Formula, Symmetry, Functional, Distance to the next valence band [eV]
SrMg2Br6, #162, r2SCAN+rVV10, 0.00
C8H16Ba2O14, P-1, r2SCAN+rVV10, 0.16